According to r2SCAN meta-GGA, Bi<sub>2</sub>O<sub>2</sub>S (P-3m1, trigonal) has a bismuth electric field gradient (V<sub>zz</sub>) of -13.6 ×10²¹ V/m², a Bi quadrupolar asymmetry parameter η<sub>Q</sub> of 0.00, a modulus of the bismuth nuclear quadrupole coupling e²Qq/h of 139 MHz, a max. NQR freq. (Bi) of 23.2 MHz, an oxygen electric field gradient (V<sub>zz</sub>) of -0.89 ×10²¹ V/m² and an O quadrupolar asymmetry parameter η<sub>Q</sub> of 0.00.
At the r2SCAN meta-GGA level, BaRh<sub>2</sub>Ga intermetallic (R-3m, rhombohedral) shows a gallium electric field gradient (V<sub>zz</sub>) of 15.1 ×10²¹ V/m², a Ga quadrupolar asymmetry parameter η<sub>Q</sub> of 0.00, a modulus of the gallium nuclear quadrupole coupling e²Qq/h of 62.4 MHz and a max. NQR freq. (Ga) of 31.2 MHz.